DFT results

When tetragonal Ti₃Co₂Cu in P4/mmm (biaxially strained by -1.5% in the (001) plane) is calculated with r2SCAN, the computed Eg is 0.00 eV.